Computed values

La2NiC4 [Ibam] was studied in r2SCAN, where its unscreened Drude plasma frequency ħω_p equals 2.58 eV, its smallest principal Drude plasma energy ħω_p equals 2.04 eV, its lowest bulk plasmon energy equals 13.50 eV, its solar-weighted absorptance of an optically thick sample equals 56 %, its daylight transmission at 10 nm thickness equals 37 % and its hyperbolic window width equals 0.00 eV. Ca2Pt5Be4 [Fmmm] was studied in r2SCAN, where its unscreened Drude plasma frequency ħω_p equals 4.10 eV, its smallest principal Drude plasma energy ħω_p equals 2.17 eV, its lowest bulk plasmon energy equals 13.25 eV, its LSPR quality factor −ε′/ε″ (λ = 633 nm) equals 0.67, its solar-weighted absorptance of an optically thick sample equals 35 % and its daylight transmission at 10 nm thickness equals 31 %.